- MgCu2GeSe3Te (Cm): PBEsol ΔEf -0.4 eV atom⁻¹